Calculated properties

Crystal & Symmetry & Case & Functional & Remark & Result \\
\hline
tetragonal Al$_{3}$Nb & I4/mmm & $\mathrm{Vac_{Nb}}$–$\mathrm{O_{i}}$, TiAl3 prototype, Pearson symbol tI8 & r²SCAN & not checked against measurements & E$_{f}$ − E$_{f}$,min for O sites, Al-rich limit bounded by zero native defect formation energy 0.00 eV; E$_{f}$ − E$_{f}$,min for O sites, Nb-rich limit bounded by zero native defect formation energy 1.33 eV; defect formation energy relative to the lowest-energy O site, with chemical potentials halfway between their extremes 0.00 eV \\
hexagonal Al$_{5}$W & P6$_{3}$22 & $\mathrm{Vac_{Al}}$–$\mathrm{O_{i}}$, vacancy on the 2b Al site, in a hole beside the vacant site & r²SCAN & not checked against measurements & E$_{f}$ − E$_{f}$,min for O sites, Al-rich limit bounded by zero native defect formation energy 1.70 eV; E$_{f}$ − E$_{f}$,min for O sites, W-rich limit bounded by zero native defect formation energy 1.17 eV; defect formation energy relative to the lowest-energy O site, with chemical potentials halfway between their extremes 1.43 eV \\